Simulation summary

cubic CsRb<sub>2</sub>As [Fm-3m] | SCAN+rVV10 | mean electron mass: 0.17 m_e
trigonal ordered Sc<sub>0.25</sub>Ga<sub>0.25</sub>Al<sub>0.5</sub>N [P3m1], ε = +1% along [0001], all other strain components zero | PET-OMat-S (machine-learned potential) | energy relative to the unstrained cell: 1.050 meV/atom | uniaxial stress, positive in tension: 2.857 GPa
ScInZr2O4 [Cmmm] | rMS-RPBEl | density of states within about 0.2 eV of the Fermi level: 0.407 states/eV per atom
tetragonal TaVTi<sub>4</sub>Ga<sub>2</sub> [I4/mmm] | DFT (PBEsol) | volume: 15 Å³/atom
monoclinic Sr<sub>2</sub>Al<sub>2</sub>O<sub>5</sub> [C2/m] | rigid-ion Morse (force field) | bulk modulus: 107 GPa
tetragonal SrLa<sub>2</sub>S<sub>2</sub>F<sub>4</sub> [I4/mmm] | HISS+SOC | bulk modulus: 94 GPa
cubic TaIrCuAl [F-43m] | WC (remark: doubtful: the gap is so narrow that the bands may be crossed or inverted) | theoretical band gap: 0.1 eV
tetragonal Ga<sub>2</sub>SiTe [I-42d], uniaxial strain ∥ [001]: -2% | DFT (r2SCAN) (remark: without LO-TO splitting) | top optical phonon: 408 cm-1
tetragonal La<sub>2</sub>ScRhZn<sub>2</sub> [I4/mmm] | r²SCAN+D3(BJ) | density of states within about 0.4 eV of the Fermi level: 0.801 states/eV per atom
orthorhombic CoGe<sub>2</sub> [Cmce], biaxial ε<sub>∥</sub> = +1.5%, (100) plane | DFT (r2SCAN) (remark: without LO-TO splitting) | top optical phonon: 286 cm-1
SrCaZrPbO6 [R3, #146] | GW (G0W0 from PBEsol) | theoretical smallest direct gap: 3.745 eV
orthorhombic CaMgSeS [Amm2] | DFT (r2SCAN) | volume: 24 Å³/atom
orthorhombic ReFeB<sub>2</sub> [Amm2] | optB88-vdW | net moment: 0.4 μB/atom
BAl3Sb4 [R3m], at 1 GPa | DFT (PBEsol) | density of states within about 0.2 eV of the Fermi level: 0.034 states/eV per atom
hexagonal Sr<sub>2</sub>AgGa<sub>3</sub> [P-6m2] | SevenNet-0 (machine-learned potential) | shear modulus (Hill average): 8.90 GPa | Young's modulus (Hill average): 24.45 GPa | elastic constant C11: 50.36 GPa | elastic constant C12: 35.86 GPa | elastic constant C13: 24.34 GPa | elastic constant C33: 33.99 GPa
orthorhombic Sc<sub>2</sub>PtCuAl<sub>4</sub> [Amm2] | PET-MAD-S 1.6 (machine-learned potential) | bulk modulus: 101 GPa
MgCdZn2Te4 [P-42m] | DFT (r2SCAN) | hole mass (harmonic mean over directions): 0.300 m_e
tetragonal BeOsSi [I4mm] | mBJ | mean electron mass: 0.55 m_e
monoclinic RbKLiBi [P2<sub>1</sub>/m] | DFT (r2SCAN) | energy of formation: -0.6 eV/atom
orthorhombic Au<sub>2</sub>Al [Cmmm] | hybrid DFT (HSE06) | volume: 17 Å³/atom
orthorhombic BaZnO<sub>2</sub> [Cmcm] | DD-r²SCANH | theoretical band gap: 4.9 eV
rhombohedral Nb<sub>2</sub>V<sub>3</sub>Ni [R-3m] | hybrid DFT (HSE06) | energy of formation: -0.1 eV/atom
tetragonal SnGeSi<sub>4</sub> [I-4m2], biaxial ε<sub>∥</sub> = -0.75%, (001) plane | DFT (r2SCAN) | volume: 22 Å³/atom
tetragonal ordered MgSn<sub>0.5</sub>Si<sub>0.5</sub>N<sub>2</sub> [I-42m], at 10 GPa | hybrid DFT (HSE06) | theoretical smallest direct gap: 3.606 eV
tetragonal CoCu<sub>8</sub> [I4/mmm], fixed CoNi<sub>8</sub> cell | DFT (r2SCAN) | net moment: 0.2 μB/atom
orthorhombic MoRh<sub>2</sub> [Immm] | DFT (r2SCAN) | phonon-limited resistivity at 300 K: 23 μΩ cm
tetragonal Ga<sub>2</sub>AlBAs<sub>4</sub> [P-42m] | DFT (PBEsol) | bulk modulus: 82 GPa
monoclinic Nb<sub>6</sub>C<sub>2</sub>ON<sub>3</sub> [Cm], biaxial ε<sub>∥</sub> = -2.4%, (001) plane | SevenNet-l3i5 (machine-learned potential) (remark: without LO-TO splitting) | top optical phonon: 718 cm-1
LiNi2AsP [Cmcm] | DFT (LDA) (remark: doubtful: it includes the strain energy of another functional's geometry) | energy of formation: -0.5 eV/atom
tetragonal ordered LaIn<sub>0.5</sub>Ga<sub>0.5</sub> [P4/mmm] | DFT (PBEsol) | density of states within about 0.2 eV of the Fermi level: 0.640 states/eV per atom | mean Fermi velocity: 3.100 10⁵ m/s | shear modulus (Hill average): 23.74 GPa | Young's modulus (Hill average): 62.40 GPa | elastic constant C11: 71.84 GPa | elastic constant C12: 45.41 GPa
tetragonal Ir<sub>2</sub>InSn [P4/mmm] | LAK | volume: 17 Å³/atom
trigonal TiSn<sub>2</sub>S<sub>3</sub>Se<sub>3</sub> [P3m1] | PET-OMAD-S+D3(BJ) (machine-learned potential) | volume: 21 Å³/atom